r2SCAN+rVV10 run on hydroxylated bixbyite In2O3(111), with 3.4 bridging OH per nm², band of the Hf-O stretch of O bonded to Hf and three In (mixed with the skeletal bend at In bonded to six O; one mode per cell) at the reacting site after the step O-H* + HfCl4 → O-HfCl3* + HCl, 1.8 nm² cell (remark: the product may have lower forms) finished: mean internuclear distance r of the bonds taking part in the stretch = 1.939 angstrom, longitudinal Cartesian force constant between the bonded atoms = 19.2 eV/Å², proportion of the band due to the named motion = 64 %